Computed values

According to SCAN, Zr3Hf2BN4 (C2/m, no. 12) (remark: doubtful: it includes the strain energy of another functional's geometry) has a mixing energy relative to Hf5BN4 and Zr5BN4 in the I4/m structure of 2.289 meV atom⁻¹.